DFT-PBEsol predicts that ScTaO4 (space group I-4m2) (uniaxially strained by -3% along [100]) has a reciprocal of the direction-averaged inverse hole effective mass of 1.852 m₀, an E(ε) − E(0) of 12.06 meV/atom and a uniaxial stress σ (positive in tension) of -9.508 GPa.